Computed values

Q: What does PBEsol give for the band of the bend of NH bonded to two Si (the lower in wavenumber of 2 such; one mode per cell) at the reacting site before the step N-H* + N-Hf(NH2)3* → (N)2Hf(NH2)2* + NH3 (earlier: HfCl4 binds at N-H and loses Cl as HCl, then NH3 replaces the grafted group's Cl with NH2, releasing HCl (three times)) on (0001) face of beta-Si₃N₄ carrying 6.0 NH₂ sites and 6.0 NH sites per nm² (computational cell 1.5 nm² in area) (remark: not checked against measurements)?
A: The integrated IR absorption intensity per cell, polarised along the surface normal is 0.0 km/mol.

Q: What does PBEsol give for the band of the bend of CH bonded to two C (the 6th highest in wavenumber of 8 such; one mode per cell) at the reacting site after the step O-H* + SiPh(OMe)3 → O-SiPh(OMe)2* + MeOH on α-cristobalite SiO2(101) with 4.9 single silanols per nm² (1.6 nm² cell) (remark: not checked against measurements; another conformer than in r2SCAN+rVV10; the product may have lower forms; rough, from few k-points)?
A: The per-cell infrared absorption intensity summed over x and y in the surface plane is 0.1 km/mol.